Computed values

At the r²SCAN level, a TbTi2Ga4(001) slab [I4/mmm] shows a surface energy per unit area of 1.48 J/m².